Simulation summary

| Compound | System | Theory | Remark | Result |
|---|---|---|---|---|
| bare In0.5Ga0.5As(110) | etch step CH3Cl(g) → CH3 (on 1 As) + Cl (on 1 In) (CH3Cl breaking its C-Cl bond), 1.46 nm² cell | r²SCAN+rVV10 | the alloy is an ordered stand-in | μ⊥(TS) − μ⊥(initial surface) per cell, positive toward the vacuum -0.02 e Å; change in outward dipole moment per cell from the initial surface to the adsorbed products -0.17 e Å |
| H/Si(110) at a coverage of one H on every top-layer Si atom | etch step (*Si)(*SiH)2Si• + CF3I(g) → (*Si)(*SiH)2SiI + CF3(g) (the dangling bond taking I from CF3I), 1.25 nm² supercell | r²SCAN+rVV10 | - | outward dipole difference per cell, μ_final − μ_initial, between the surfaces after and before the step, with any gaseous product desorbed -0.10 e Å |
| H/Ge(111) at a coverage of one H on every top-layer Ge atom | etch step (*Ge)3Ge(OH) + H2O(g) + NH3(g) → (*Ge)2Ge(OH)2 + *GeH + NH3(g) (H2O breaking the Ge-Ge back bond, with NH3 as the proton's relay), 1.25 nm² supercell | r²SCAN+rVV10 | - | μ⊥(TS) − μ⊥(initial surface) per cell, positive toward the vacuum 0.25 e Å; Hirshfeld charge at the saddle point on the O atom taking part in the reaction -0.31 e; Hirshfeld charge at the saddle point on the N atom taking part in the reaction -0.16 e; outward dipole difference per cell, μ_final − μ_initial, between the surfaces after and before the step, with any gaseous product desorbed -0.05 e Å |